Simulation summary

Q: What does PBEsol on HSE06 geometries give for an O vacancy (charge 0; 3.2 Å into the amorphous HfO2 from the interface; nearest its centre are Hf at 2.1 Å, Hf at 2.1 Å and Hf at 2.3 Å) in a stack of HfO2 on (001) silicon (remark: atoms' shifts narrowly missed their lab check; one small model of the interface)?
A: The defect-induced initial-state O 1s binding-energy shift for one atom 2.9 Å from the defect center (higher-valued of 2 site types at that distance) is 0.14 eV, the defect-induced O 1s core-level binding-energy shift without final-state effects, for an individual atom 3.0 Å from the defect centre is 0.07 eV, the defect-induced O 1s core-level binding-energy shift without final-state effects, for an individual atom 3.1 Å from the defect centre is 0.06 eV, the defect-induced O 1s core-level binding-energy shift without final-state effects, for an individual atom 3.2 Å from the defect centre is 0.06 eV, the defect-induced O 1s core-level binding-energy shift without final-state effects, for an individual atom 3.4 Å from the defect centre is 0.01 eV and the defect-induced Hf 4f core-level binding energy shift (initial-state approximation, mean of 2 atoms at 3.6 Å from the defect centre) is 0.06 eV.

Task: estimate the PBEsol on HSE06+D3(BJ) geometries result for an O vacancy (charge +2; 2.1 Å into the amorphous HfO2 from the interface; nearest its centre are O at 1.9 Å, O at 2.4 Å and Hf at 2.4 Å) in a stack of amorphous HfO2 on monolayer WS2 (remark: atoms' shifts narrowly missed their lab check; one small model of the interface; includes a wider rearrangement of the stack).
Answer: defect-induced O 1s core-level binding-energy shift without final-state effects, for an individual atom 1.9 Å from the defect centre 0.56 eV, defect-induced chemical shift of the oxygen 1s binding energy (initial state, one atom, lower-valued of 2 environments at 2.4 Å from the defect centre) 0.35 eV, defect-induced initial-state O 1s binding-energy shift for one atom 2.4 Å from the defect center (higher-valued of 2 site types at that distance) 0.74 eV, defect-induced chemical shift of the hafnium 4f binding energy (initial state, one atom, lower-valued of 2 environments at 2.4 Å from the defect centre) -0.02 eV, defect-induced initial-state Hf 4f binding-energy shift for one atom 2.4 Å from the defect center (higher-valued of 2 site types at that distance) 0.32 eV and defect-induced Hf 4f core-level binding-energy shift without final-state effects, for an individual atom 2.5 Å from the defect centre 0.37 eV

Q: What does PBEsol on r²SCAN geometries give for interstitial H (1.4 Å outside the electrode's outer plane that the polarization points towards; nearest its centre are H at 0.0 Å, W at 1.8 Å and Hf at 2.0 Å) in a stack of orthorhombic Hf0.5Zr0.5O2 MIM structure with W(001) electrodes (remark: atoms' shifts narrowly missed their lab check; one small model of the interface)?
A: The defect-induced O 1s core-level binding-energy shift without final-state effects, for an individual atom 3.0 Å from the defect centre is -0.01 eV, the defect-induced O 1s core-level binding-energy shift without final-state effects, for an individual atom 3.1 Å from the defect centre is 0.02 eV, the defect-induced O 1s core-level binding-energy shift without final-state effects, for an individual atom 3.2 Å from the defect centre is -0.01 eV, the defect-induced W 4f core-level binding-energy shift without final-state effects, for an individual atom 3.3 Å from the defect centre is 0.04 eV, the defect-induced chemical shift of the tungsten 4f binding energy (initial state, one atom, lower-valued of 2 environments at 3.4 Å from the defect centre) is -0.04 eV and the defect-induced initial-state W 4f binding-energy shift for one atom 3.4 Å from the defect center (higher-valued of 2 site types at that distance) is 0.02 eV.

Q: What does PBEsol on HSE06 geometries give for an O vacancy (charge +2; 0.1 Å into the amorphous Al2O3 from the interface; nearest its centre are Al at 2.0 Å, Zn at 2.1 Å and O at 2.2 Å) in a stack of a-Al2O3 on a-InGaZn4O7 (remark: atoms' shifts narrowly missed their lab check; one small model of the interface; includes a wider rearrangement of the stack)?
A: The defect-induced chemical shift of the oxygen 1s binding energy (initial state, one atom, lower-valued of 2 environments at 2.6 Å from the defect centre) is 0.47 eV, the defect-induced initial-state O 1s binding-energy shift for one atom 2.6 Å from the defect center (higher-valued of 2 site types at that distance) is 1.11 eV, the defect-induced Al 2p core-level binding-energy shift without final-state effects, for an individual atom 2.6 Å from the defect centre is 0.14 eV, the defect-induced O 1s core-level binding-energy shift without final-state effects, for an individual atom 2.7 Å from the defect centre is 0.80 eV, the defect-induced O 1s core-level binding-energy shift without final-state effects, for an individual atom 2.9 Å from the defect centre is 0.72 eV and the defect-induced Al 2p core-level binding-energy shift without final-state effects, for an individual atom 3.0 Å from the defect centre is 0.49 eV.

Task: estimate the PBEsol on HSE06+D3(BJ) geometries result for an O vacancy (charge +2; 4.2 Å into the amorphous HfO2 from the interface; nearest its centre are O at 1.1 Å, O at 1.9 Å and Hf at 2.0 Å) in a stack of amorphous HfO2 on monolayer WSe2 (remark: atoms' shifts narrowly missed their lab check; one small model of the interface; atoms move off their sites).
Answer: defect-induced O 1s core-level binding-energy shift without final-state effects, for an individual atom 2.5 Å from the defect centre 0.29 eV, defect-induced O 1s core-level binding-energy shift without final-state effects, for an individual atom 2.9 Å from the defect centre 0.12 eV, defect-induced chemical shift of the oxygen 1s binding energy (initial state, one atom, lower-valued of 2 environments at 3.0 Å from the defect centre) 0.39 eV, defect-induced initial-state O 1s binding-energy shift for one atom 3.0 Å from the defect center (higher-valued of 2 site types at that distance) 0.51 eV, defect-induced Hf 4f core-level binding-energy shift without final-state effects, for an individual atom 3.1 Å from the defect centre 0.69 eV and defect-induced O 1s core-level binding-energy shift without final-state effects, for an individual atom 3.1 Å from the defect centre -0.12 eV

Task: estimate the PBEsol on HSE06 geometries result for an O vacancy with added F (charge +1; 6.3 Å into the amorphous InGaZnO4 from the interface; nearest its centre are F at 0.0 Å, Ga at 2.0 Å and Zn at 2.2 Å) in a stack of amorphous Al2O3 on amorphous InGaZnO4 (remark: atoms' shifts narrowly missed their lab check; one small model of the interface).
Answer: defect-induced O 1s core-level binding energy shift (initial-state approximation, mean of 2 atoms at 2.8 Å from the defect centre) 0.35 eV, defect-induced O 1s core-level binding-energy shift without final-state effects, for an individual atom 2.9 Å from the defect centre 0.26 eV, defect-induced O 1s core-level binding-energy shift without final-state effects, for an individual atom 3.0 Å from the defect centre 0.31 eV, initial-state O 1s BE shift due to the defect for the atom with the 3rd highest of 3 distinct values 3.1 Å from its center 0.16 eV, defect-induced O 1s BE shift without final-state effects (one atom 3.1 Å from the defect center, 2nd highest signed value of the 3 site types there) 0.33 eV and defect-induced initial-state O 1s binding-energy shift for one atom 3.1 Å from the defect center (highest value among 3 site types at that distance) 0.46 eV

Q: What does PBEsol on HSE06 geometries give for interstitial H (charge +1; 5.1 Å into the amorphous ZrO2 from the interface; nearest its centre are H at 0.0 Å, O at 1.0 Å and O at 2.0 Å) in a stack of a-ZrO2 on a-Al2O3 (remark: atoms' shifts narrowly missed their lab check; one small model of the interface; includes a wider rearrangement of the stack)?
A: The defect-induced O 1s core-level binding energy shift (initial-state approximation, mean of 2 atoms at 2.8 Å from the defect centre) is 0.06 eV, the defect-induced Zr 3d core-level binding-energy shift without final-state effects, for an individual atom 2.9 Å from the defect centre is 0.10 eV, the defect-induced O 1s core-level binding-energy shift without final-state effects, for an individual atom 3.2 Å from the defect centre is 0.09 eV, the defect-induced Zr 3d core-level binding energy shift (initial-state approximation, mean of 2 atoms at 3.3 Å from the defect centre) is 0.06 eV, the defect-induced chemical shift of the oxygen 1s binding energy (initial state, one atom, lower-valued of 2 environments at 3.5 Å from the defect centre) is 0.03 eV and the defect-induced initial-state O 1s binding-energy shift for one atom 3.5 Å from the defect center (higher-valued of 2 site types at that distance) is 0.22 eV.

Task: estimate the PBEsol on HSE06 geometries result for Cu on Ga's site with added H (charge -1; 3.7 Å into the amorphous InGaZnO4 from the interface; nearest its centre are Cu at 1.0 Å, H at 1.0 Å and O at 1.9 Å) in a stack of SiO2 on InGaZnO4 (both amorphous, model 2) (remark: atoms' shifts narrowly missed their lab check; one small model of the interface; includes a wider rearrangement of the stack; a lower structure may be missing).
Answer: defect-induced O 1s core-level binding-energy shift without final-state effects, for an individual atom 3.4 Å from the defect centre -0.16 eV, defect-induced Ga 2p core-level binding-energy shift without final-state effects, for an individual atom 3.5 Å from the defect centre 0.18 eV, defect-induced O 1s core-level binding-energy shift without final-state effects, for an individual atom 3.7 Å from the defect centre 0.18 eV, defect-induced O 1s core-level binding-energy shift without final-state effects, for an individual atom 3.9 Å from the defect centre 0.32 eV and defect-induced Ga 2p core-level binding-energy shift without final-state effects, for an individual atom 3.9 Å from the defect centre -0.06 eV

Q: What does PBEsol on HSE06 geometries give for a Si vacancy (charge -2; 0.7 Å into the 4H-SiC from the interface; nearest its centre are C at 0.7 Å, Si at 1.3 Å and C at 1.7 Å) in a stack of SiO2 on a 4H-SiC(11-20) substrate (remark: atoms' shifts narrowly missed their lab check; one small model of the interface; atoms move off their sites; not converged with the cell's size)?
A: The defect-induced initial-state O 1s binding-energy shift for one atom 2.6 Å from the defect center (higher-valued of 2 site types at that distance) is -1.00 eV, the defect-induced Si 2p core-level binding-energy shift without final-state effects, for an individual atom 2.9 Å from the defect centre is -0.73 eV, the initial-state Si 2p BE shift due to the defect for the atom with the 3rd highest of 3 distinct values 3.0 Å from its center is -1.14 eV, the defect-induced Si 2p BE shift without final-state effects (one atom 3.0 Å from the defect center, 2nd highest signed value of the 3 site types there) is -0.74 eV, the defect-induced initial-state Si 2p binding-energy shift for one atom 3.0 Å from the defect center (highest value among 3 site types at that distance) is -0.32 eV and the defect-induced C 1s core-level binding-energy shift without final-state effects, for an individual atom 3.0 Å from the defect centre is -0.98 eV.

Task: estimate the PBEsol on HSE06 geometries result for an O vacancy (charge +2; 1.9 Å into the amorphous SiO2 from the interface; nearest its centre are O at 2.3 Å, O at 2.6 Å and Si at 2.6 Å) in a stack of monoclinic HfO2(001) on amorphous SiO2 (remark: atoms' shifts narrowly missed their lab check; one small model of the interface; includes a wider rearrangement of the stack).
Answer: defect-induced O 1s core-level binding-energy shift without final-state effects, for an individual atom 3.9 Å from the defect centre 0.17 eV, defect-induced Si 2p core-level binding-energy shift without final-state effects, for an individual atom 3.9 Å from the defect centre 0.67 eV, defect-induced Si 2p core-level binding-energy shift without final-state effects, for an individual atom 4.0 Å from the defect centre 0.60 eV, defect-induced O 1s core-level binding-energy shift without final-state effects, for an individual atom 4.1 Å from the defect centre 0.28 eV and defect-induced Si 2p core-level binding-energy shift without final-state effects, for an individual atom 4.2 Å from the defect centre 0.48 eV

Task: estimate the PBEsol on HSE06 geometries result for interstitial H (charge +1; 0.3 Å into the β-Ga2O3 from the interface; nearest its centre are H at 0.0 Å, O at 1.0 Å and Ga at 2.6 Å) in a stack of a-SiO2/β-Ga2O3(-201) (remark: atoms' shifts narrowly missed their lab check; one small model of the interface; a lower structure may be missing).
Answer: defect-induced O 1s core-level binding-energy shift without final-state effects, for an individual atom 1.0 Å from the defect centre 2.27 eV, defect-induced chemical shift of the gallium 2p binding energy (initial state, one atom, lower-valued of 2 environments at 2.6 Å from the defect centre) 0.70 eV, defect-induced initial-state Ga 2p binding-energy shift for one atom 2.6 Å from the defect center (higher-valued of 2 site types at that distance) 0.84 eV, defect-induced Ga 2p core-level binding-energy shift without final-state effects, for an individual atom 2.7 Å from the defect centre 0.72 eV, defect-induced O 1s core-level binding energy shift (initial-state approximation, mean of 2 atoms at 2.9 Å from the defect centre) 0.50 eV and defect-induced O 1s core-level binding energy shift (initial-state approximation, mean of 3 atoms at 3.0 Å from the defect centre) 0.44 eV

Task: estimate the PBEsol on HSE06 geometries result for an O vacancy (charge 0; 2.8 Å into the amorphous HfSiO4 from the interface; nearest its centre are O at 1.2 Å, Hf at 2.0 Å and O at 2.7 Å) in a stack of HfSiO4 on (001) silicon (remark: atoms' shifts narrowly missed their lab check; one small model of the interface; includes a wider rearrangement of the stack; atoms move off their sites).
Answer: defect-induced chemical shift of the oxygen 1s binding energy (initial state, one atom, lower-valued of 2 environments at 3.6 Å from the defect centre) -0.50 eV, defect-induced initial-state O 1s binding-energy shift for one atom 3.6 Å from the defect center (higher-valued of 2 site types at that distance) -0.33 eV, defect-induced Si 2p core-level binding-energy shift without final-state effects, for an individual atom 3.6 Å from the defect centre 0.05 eV, defect-induced chemical shift of the oxygen 1s binding energy (initial state, one atom, lower-valued of 2 environments at 3.8 Å from the defect centre) -0.89 eV, defect-induced initial-state O 1s binding-energy shift for one atom 3.8 Å from the defect center (higher-valued of 2 site types at that distance) 0.46 eV and defect-induced Hf 4f core-level binding-energy shift without final-state effects, for an individual atom 4.2 Å from the defect centre 0.22 eV

Q: What does PBEsol on HSE06 geometries give for an O vacancy (charge +2; 2.5 Å into the amorphous SiO2 from the interface at the Ga face (0001) of GaN; nearest its centre are Si at 2.1 Å, O at 2.3 Å and O at 2.4 Å) in a stack of SiO2 on polar-face GaN (remark: atoms' shifts narrowly missed their lab check; one small model of the interface; a bond of the stack has broken; this charge may be bound only by the small cell)?
A: The defect-induced chemical shift of the oxygen 1s binding energy (initial state, one atom, lower-valued of 2 environments at 2.7 Å from the defect centre) is 0.92 eV, the defect-induced initial-state O 1s binding-energy shift for one atom 2.7 Å from the defect center (higher-valued of 2 site types at that distance) is 2.19 eV, the defect-induced O 1s core-level binding-energy shift without final-state effects, for an individual atom 3.0 Å from the defect centre is 1.01 eV, the defect-induced Si 2p core-level binding-energy shift without final-state effects, for an individual atom 3.4 Å from the defect centre is 1.20 eV, the defect-induced O 1s core-level binding-energy shift without final-state effects, for an individual atom 3.5 Å from the defect centre is 0.80 eV and the defect-induced Si 2p core-level binding-energy shift without final-state effects, for an individual atom 3.5 Å from the defect centre is 1.02 eV.

Q: What does PBEsol on HSE06+D3(BJ) geometries give for an O vacancy (charge +2; 1.8 Å into the amorphous SiO2 from the interface; nearest its centre are O at 1.9 Å, O at 2.4 Å and Si at 2.6 Å) in a stack of amorphous SiO2 on monolayer MoS2 (remark: atoms' shifts narrowly missed their lab check; one small model of the interface; includes a wider rearrangement of the stack)?
A: The defect-induced O 1s core-level binding-energy shift without final-state effects, for an individual atom 2.8 Å from the defect centre is 1.74 eV, the defect-induced S 2p core-level binding-energy shift without final-state effects, for an individual atom 2.9 Å from the defect centre is 0.79 eV, the defect-induced O 1s core-level binding-energy shift without final-state effects, for an individual atom 3.0 Å from the defect centre is 1.23 eV, the defect-induced O 1s core-level binding-energy shift without final-state effects, for an individual atom 3.2 Å from the defect centre is 1.49 eV, the defect-induced chemical shift of the silicon 2p binding energy (initial state, one atom, lower-valued of 2 environments at 3.5 Å from the defect centre) is 1.03 eV and the defect-induced initial-state Si 2p binding-energy shift for one atom 3.5 Å from the defect center (higher-valued of 2 site types at that distance) is 1.36 eV.

Task: estimate the PBEsol on HSE06 geometries result for an O vacancy (charge 0; 1.2 Å into the amorphous Al2O3 from the interface; nearest its centre are Al at 1.6 Å, Al at 1.7 Å and Al at 1.7 Å) in a stack of amorphous Al2O3 on amorphous In3GaZn2O8 (remark: atoms' shifts narrowly missed their lab check; one small model of the interface).
Answer: defect-induced O 1s core-level binding-energy shift without final-state effects, for an individual atom 3.4 Å from the defect centre -0.10 eV, defect-induced O 1s core-level binding-energy shift without final-state effects, for an individual atom 3.5 Å from the defect centre -0.03 eV, defect-induced Al 2p core-level binding-energy shift without final-state effects, for an individual atom 3.5 Å from the defect centre 0.08 eV and defect-induced In 3d core-level binding-energy shift without final-state effects, for an individual atom 3.6 Å from the defect centre 0.21 eV

Task: estimate the PBEsol on HSE06 geometries result for an O vacancy with added S (charge +6; 2.2 Å into the amorphous HfO2 from the interface; nearest its centre are S at 0.0 Å, O at 1.5 Å and O at 1.5 Å) in a stack of amorphous HfO2 on amorphous In2O3 (remark: atoms' shifts narrowly missed their lab check; one small model of the interface; includes a wider rearrangement of the stack).
Answer: defect-induced O 1s core-level binding-energy shift without final-state effects, for an individual atom 3.5 Å from the defect centre 0.66 eV, defect-induced chemical shift of the hafnium 4f binding energy (initial state, one atom, lower-valued of 2 environments at 3.5 Å from the defect centre) 1.06 eV and defect-induced initial-state Hf 4f binding-energy shift for one atom 3.5 Å from the defect center (higher-valued of 2 site types at that distance) 1.13 eV

Task: estimate the PBEsol on r²SCAN geometries result for an O vacancy (4.5 Å into the monoclinic HfO2(001) from the electrode's outer plane; nearest its centre are Hf at 2.0 Å, Hf at 2.1 Å and Hf at 2.1 Å) in a stack of m-phase HfO2(001) film between TiN(111) contacts (remark: atoms' shifts narrowly missed their lab check; one small model of the interface).
Answer: defect-induced O 1s core-level binding-energy shift without final-state effects, for an individual atom 2.9 Å from the defect centre 0.07 eV, defect-induced O 1s core-level binding energy shift (initial-state approximation, mean of 2 atoms at 3.0 Å from the defect centre) 0.03 eV, defect-induced chemical shift of the oxygen 1s binding energy (initial state, one atom, lower-valued of 2 environments at 3.1 Å from the defect centre) -0.01 eV, defect-induced initial-state O 1s binding-energy shift for one atom 3.1 Å from the defect center (higher-valued of 2 site types at that distance) 0.09 eV, defect-induced Hf 4f core-level binding-energy shift without final-state effects, for an individual atom 3.2 Å from the defect centre 0.07 eV and defect-induced O 1s core-level binding energy shift (initial-state approximation, mean of 2 atoms at 3.4 Å from the defect centre) -0.01 eV

Task: estimate the PBEsol on HSE06 geometries result for interstitial H (charge +1; 0.3 Å into the amorphous Al2O3 from the interface; nearest its centre are H at 0.0 Å, O at 1.0 Å and H at 2.2 Å) in a stack of Al2O3 on As-terminated In0.5Ga0.5As(001) (remark: atoms' shifts narrowly missed their lab check; one small model of the interface; the alloy is an ordered stand-in; includes a wider rearrangement of the stack).
Answer: defect-induced O 1s core-level binding-energy shift without final-state effects, for an individual atom 3.6 Å from the defect centre 0.33 eV, defect-induced As 3d core-level binding-energy shift without final-state effects, for an individual atom 3.6 Å from the defect centre 0.30 eV and defect-induced As 3d core-level binding-energy shift without final-state effects, for an individual atom 4.0 Å from the defect centre 0.19 eV

Task: estimate the PBEsol on HSE06 geometries result for interstitial H (charge +1; 1.0 Å into the amorphous InGaZnO4 from the interface; nearest its centre are H at 0.0 Å, O at 1.0 Å and O at 2.0 Å) in a stack of a-HfO2 on a-InGaZnO4 (remark: atoms' shifts narrowly missed their lab check; one small model of the interface).
Answer: defect-induced O 1s core-level binding-energy shift without final-state effects, for an individual atom 1.0 Å from the defect centre 1.47 eV, defect-induced O 1s core-level binding-energy shift without final-state effects, for an individual atom 2.0 Å from the defect centre 0.25 eV, defect-induced Zn 2p core-level binding-energy shift without final-state effects, for an individual atom 2.3 Å from the defect centre 0.46 eV, defect-induced O 1s core-level binding-energy shift without final-state effects, for an individual atom 2.4 Å from the defect centre 0.37 eV, defect-induced In 3d core-level binding-energy shift without final-state effects, for an individual atom 2.5 Å from the defect centre 0.26 eV and defect-induced Zn 2p core-level binding-energy shift without final-state effects, for an individual atom 2.6 Å from the defect centre 0.11 eV

Q: What does PBEsol on HSE06 geometries give for an O vacancy with added 2 H (charge +2; 3.0 Å into the amorphous Al2O3 from the interface; nearest its centre are H at 1.4 Å, O at 1.9 Å and Al at 2.0 Å) in a stack of amorphous Al2O3 on amorphous SiO2 (remark: atoms' shifts narrowly missed their lab check; one small model of the interface)?
A: The defect-induced chemical shift of the oxygen 1s binding energy (initial state, one atom, lower-valued of 2 environments at 3.8 Å from the defect centre) is 0.90 eV, the defect-induced initial-state O 1s binding-energy shift for one atom 3.8 Å from the defect center (higher-valued of 2 site types at that distance) is 1.16 eV, the defect-induced O 1s core-level binding-energy shift without final-state effects, for an individual atom 3.9 Å from the defect centre is 1.26 eV, the defect-induced O 1s core-level binding-energy shift without final-state effects, for an individual atom 4.4 Å from the defect centre is 1.30 eV, the defect-induced O 1s core-level binding-energy shift without final-state effects, for an individual atom 4.7 Å from the defect centre is 0.99 eV and the defect-induced Al 2p core-level binding-energy shift without final-state effects, for an individual atom 5.1 Å from the defect centre is 0.92 eV.

Q: What does PBEsol on HSE06+D3(BJ) geometries give for an O dangling bond (backed by three Hf) (charge -1; 1.5 Å into the amorphous HfO2 from the interface; nearest its centre are O at 0.0 Å, Hf at 2.1 Å and Hf at 2.2 Å) in a stack of non-crystalline HfO2 on top of a single MoS2 monolayer (remark: atoms' shifts narrowly missed their lab check; one small model of the interface)?
A: The defect-induced O 1s core-level binding-energy shift without final-state effects, for an individual atom 0.0 Å from the defect centre is -1.48 eV, the defect-induced Hf 4f core-level binding-energy shift without final-state effects, for an individual atom 2.1 Å from the defect centre is -0.34 eV, the defect-induced chemical shift of the hafnium 4f binding energy (initial state, one atom, lower-valued of 2 environments at 2.2 Å from the defect centre) is -0.33 eV, the defect-induced initial-state Hf 4f binding-energy shift for one atom 2.2 Å from the defect center (higher-valued of 2 site types at that distance) is -0.25 eV, the defect-induced O 1s core-level binding-energy shift without final-state effects, for an individual atom 2.4 Å from the defect centre is -0.20 eV and the defect-induced chemical shift of the oxygen 1s binding energy (initial state, one atom, lower-valued of 2 environments at 2.6 Å from the defect centre) is -0.38 eV.

Task: estimate the PBEsol on HSE06 geometries result for interstitial H (charge +1; 1.7 Å into the amorphous GeO2 from the interface; nearest its centre are H at 0.0 Å, O at 1.0 Å and O at 1.7 Å) in a stack of GeO2 on (001) germanium (remark: atoms' shifts narrowly missed their lab check; one small model of the interface).
Answer: defect-induced O 1s core-level binding-energy shift without final-state effects, for an individual atom 3.6 Å from the defect centre 0.35 eV, defect-induced chemical shift of the oxygen 1s binding energy (initial state, one atom, lower-valued of 2 environments at 3.7 Å from the defect centre) 0.35 eV and defect-induced initial-state O 1s binding-energy shift for one atom 3.7 Å from the defect center (higher-valued of 2 site types at that distance) 0.89 eV